{"formula": "Ba2FePtN", "sg": "P4/mmm", "case": "at 4 GPa", "xc": "PBEsol", "net magnetization [μ_B/atom]": 0.00}
{"formula": "Gd3Al5O12 garnet", "xc": "HSE06", "net magnetization [μ_B/atom]": 1.05}
{"formula": "V4TiSSe9", "sg": "P3m1", "xc": "LDA", "net magnetization [μ_B/atom]": 0.16}
{"formula": "F1 S1 Sm1", "sg": "P4/nmm", "xc": "PBEsol+SOC", "net magnetization [μ_B/atom]": 1.65}
{"formula": "Ti2NbTe4", "sg": "C2/m", "case": "+1.5% biaxial strain in the (001) plane", "xc": "PBEsol", "net magnetization [μ_B/atom]": 0.11}
{"formula": "Rh2O3(II)-type Fe2O3", "sg": "Pbcn", "case": "-2.25% biaxial strain in the (100) plane", "experimental value": "unstrained Fe2O3 (γ): saturation moment per atom 0.46 μB", "xc": "HSE06", "net magnetization [μ_B/atom]": 2.00}
{"formula": "AgFeI4", "sg": "C2", "xc": "PBEsol", "net magnetization [μ_B/atom]": 0.00}
{"formula": "FeAlGe", "sg": "I4mm", "xc": "PBEsol", "net magnetization [μ_B/atom]": 0.33}
{"formula": "Al5 Co1 Ni3 Pt1", "sg": "P4mm", "case": "P4mm order with 9% unlike pairs", "xc": "PBEsol", "net magnetization [μ_B/atom]": 0.03}
{"formula": "B2 Fe2 Li1", "sg": "I4/mmm", "xc": "PBEsol", "net magnetization [μ_B/atom]": 0.00}
{"formula": "C1 Mn2", "sg": "C2/m", "case": "spins up-up-down-down", "xc": "HSE06", "net magnetization [μ_B/atom]": 0.00}
{"formula": "Co1 Rh7", "sg": "I4/mmm", "xc": "PBEsol", "net magnetization [μ_B/atom]": 0.00}
{"formula": "Cl2 F2 Ru1", "sg": "Cmmm", "xc": "r²SCAN+rVV10", "remark": "not the ground state", "net magnetization [μ_B/atom]": 0.40}
{"formula": "Ir1 Mn1", "sg": "P4/mmm", "case": "+0.5% biaxial strain in the (001) plane", "xc": "PBEsol", "net magnetization [μ_B/atom]": 0.00}
{"formula": "Pt2 S1 Se5 V1", "sg": "P3m1", "case": "spins ferromagnetic", "xc": "r²SCAN+rVV10", "net magnetization [μ_B/atom]": 0.14}
{"formula": "TaNiCo4", "sg": "F-43m", "case": "on the lattice of TaIrCo4", "xc": "mBEEF", "net magnetization [μ_B/atom]": 0.95}